surface reaction CHCHCHCHCCHC(ads) + O(ads) → CHCCHCHCCHC(ads) + OH(ads) on Ru(101̄1)
functional: rev-vdW-DF2
remark: this method missed its lab check
activation barrier from the separately adsorbed reactants: 1.39 eV

conversion of surface-bound Al(CH₃)₃Br and MoO₂Br into surface-bound Al(CH₃)₂Br and MoO₂(CH₃)Br on Mo(111)
functional: RPBE//rev-vdW-DF2
remark: close to its periodic image, so may depend on the cell's size; only an estimate, as no saddle converged; further bonds break past the saddle
activation barrier from the separately adsorbed reactants: 0.73 eV

surface reaction CH₃C(O)NCH₂(ads) + O(ads) → CH₃C(O)NCH(ads) + OH(ads) on Ir(111)
functional: rev-vdW-DF2
remark: this method missed its lab check
activation barrier from the separately adsorbed reactants: 1.41 eV

surface reaction Rh(CH₂CHCH₂)₂(ads) + O(ads) → Rh(CH₂CHCH₂)(ads) + CH₂CH(CH₂)O(ads) on Rh(211)
functional: rev-vdW-DF2
remark: this method missed its lab check; the path may rise further; a much lower path may exist; only an estimate, as no saddle converged
activation barrier from the separately adsorbed reactants: 2.46 eV